DFT results

## TiN(111) with a full layer of O in place of the next N layer, with adsorbed O₂, non-dissociative adsorption, θ = 1.08 nm⁻²
RPBE results
remark: an idealized termination; at best metastable, as a reacted form is lower in r2SCAN+rVV10; a bond of the surface opens
shortest bond from adsorbate O to surface Ti: 1.81 Å